Simulation summary

We ran HSE on a neutral Al monovacancy (V_Al) (site 2 of 3) in CaAl₃Ge in P1 (25-atom simulation cell, with respect to the elemental phases) (remark: doubtful: it includes the strain energy of another functional's geometry) and found that its formation energy is 0.32 eV.

When a neutral H self-interstitial (Hᵢ) in Cs₄HBr₃ in Cmmm (32-atom simulation cell, with respect to the elemental phases) is calculated with r²SCAN+D3(BJ)-ATM (remark: doubtful: it includes the strain energy of another functional's geometry), the formation energy is 0.73 eV.